Calculated properties

BLYP run on yttrium platinum silicide (Y2PtSi), (001)-cut slab, ≈7-Å-thick layer with the outermost Y substituted by Lu, indices in the ordered crystal's lattice basis finished: density of states within about 0.2 eV of the Fermi level = 0.407 states/eV per atom